DFT results

Task: estimate the ωB97X-D3(BJ) result for the transition state of the gas-phase abstraction IrCl(CO)3 + SiH3 → Ir(CO)3 + SiH3Cl (doublet path).
Answer: Ir-Cl distance (breaking bond) 2.45 Å, Ir-Cl Mayer bond order (breaking bond) 0.37, Si-Cl distance (forming bond) 2.23 Å and Si-Cl Mayer bond order (forming bond) 0.81

Task: estimate the ωB97X-D3(BJ) result for the saddle point for the gas-phase IrCl₃ + N₂H₄ → Ir(NH₂NH)Cl₂ + HCl protonolysis reaction (2-step triplet route, step 2).
Answer: Ir-Cl distance (bond that the reaction breaks) 3.99 Å, Ir-Cl Mayer bond order (bond that the reaction breaks) 0.05, H-N distance (bond that the reaction breaks) 1.18 Å, H-N Mayer bond order (bond that the reaction breaks) 0.57, Ir-N distance (bond that the reaction forms) 2.03 Å and Ir-N Mayer bond order (bond that the reaction forms) 1.26